* CaNPt in #123: PET-MAD-S 1.6 (machine-learned potential) (remark: without LO-TO splitting) top zone-centre optical mode 829 cm⁻¹
* CuMg2Zr in #139: EAM (force field) (remark: without LO-TO splitting) top zone-centre optical mode 325 cm⁻¹
* AsInS3 in #12, at the lattice parameters of InSbS3: rVV10 (remark: without LO-TO splitting) top zone-centre optical mode 312 cm⁻¹
* 4H-SnSe2 in P63mc: optB88-vdW (remark: without LO-TO splitting) top zone-centre optical mode 233 cm⁻¹